r2SCAN on a learned potential's geometries gives one carbon atom introduced into the amorphous Ta50C25N25 structure (average over simulation cells) (remark: one hop may have a higher saddle; exchange with the host's own atoms wasn't searched, and may be easier; a learned potential made the glass) a mean hop length along the easiest endless path of 1.4 Å.

r2SCAN on a learned potential's geometries gives an extra He atom in amorphous Ti37Al27C36 (mean over cells) (remark: a learned potential made the glass) a mean hop length along the easiest endless path of 1.7 Å.